DFT results

Compound  Case  Functional  Remark  ⁷¹Ga quadrupolar coupling constant C_Q [MHz]
a-InGaZnO4 cooled at a rate of 270 × 10¹² K/s  Ga atom (bonded to 4 O at 1.84 to 1.89 Å), defect-free, quenched sample 8  HSE06 on r2SCAN geometries  such values missed their lab check; a learned potential made the glass  18.0